Computed values

According to r²SCAN, LaY3In4O12 (Pm) has a harmonic mean of the directional hole effective masses of 1.152 m_e, a frequency of the highest optical mode at Γ in the computed cell of 622.7 cm⁻¹ and an enthalpy of mixing ΔH_mix from the Pnma end members LaInO3 and YInO3 of 6.183 meV atom⁻¹.
According to r²SCAN, AlGa2YN4 (Pm, #6) has a harmonic mean of the directional hole effective masses of 1.629 m_e.
According to PBEsol, LiHTe (Ama2, #40) has a harmonic mean of the directional hole effective masses of 0.566 m_e.
At the PBEsol level, ordered Mg0.5Hg0.5Te (Pmn2_1, #31) shows a harmonic mean of the directional hole effective masses of 0.401 m_e, a GH of 12.66 GPa, a Young's modulus (Voigt–Reuss–Hill average) of 34.24 GPa, a Poisson's ratio (Hill) of 0.352 and a polycrystalline longitudinal sound velocity of 3.073 km/s.
At the r2SCAN+D3(BJ) level, Al2InSeS2 (C2/m, #12) shows a harmonic mean of the directional hole effective masses of 1.445 m_e, a frequency of the highest optical mode at Γ in the computed cell of 479.1 cm⁻¹ and an enthalpy of mixing ΔH_mix from the C2/m end members InAl2S3 and InAl2Se3 of -4.237 meV atom⁻¹.
According to PBEsol, Zn7CaS5Se3 (P3m1, #156) has a harmonic mean of the directional hole effective masses of 0.395 m_e.
According to r²SCAN, Cd7S4Te3 (Imm2, #44) has a harmonic mean of the directional hole effective masses of 0.275 m_e and a frequency of the highest optical mode at Γ in the computed cell of 281.2 cm⁻¹.
According to r²SCAN, InAl4Sb3As2 (I-4m2) has a harmonic mean of the directional hole effective masses of 0.198 m_e.
At the OFR2 level, TiGeN2O (Cc, #9) shows a harmonic mean of the directional hole effective masses of 1.933 m_e and an enthalpy of mixing ΔH_mix from the Cmc21 end members Ge2N2O and Ti2N2O of 32.84 meV atom⁻¹.
According to r²SCAN, HgLiI3 (C2/m, #12) has a harmonic mean of the directional hole effective masses of 0.569 m_e and a frequency of the highest optical mode at Γ in the computed cell of 194.0 cm⁻¹.
According to TASK, Na2LiBN2 (I4/mmm, #139) (remark: doubtful) has a harmonic mean of the directional hole effective masses of 3.060 m_e.
According to SG4, PbPdF6 (R-3, #148) has a harmonic mean of the directional hole effective masses of 2.507 m_e.